According to optB88-vdW//r2SCAN+rVV10, the reaction MoO2Cl2 → MoO2Cl* + Cl* at a full inhibitor layer of (dimethylamino)trimethylsilane (bound by SiMe3(NMe2) + F* → C2H6N* + SiC3H9F; 2.5 per nm²) on amorphous HfO2 with 6.7 F per nm² (1.19 nm² cell) (remark: not checked against measurements; from a constrained structure, not a true saddle; one patch of a glass that a learned potential made; the slab has a lower form) has an energy of the transition state with respect to the separated reactants of -0.72 eV, an energy barrier with respect to the adsorbed state of 0.49 eV and an ETS(inhibited) − ETS(uninhibited), each at its best site of 0.04 eV.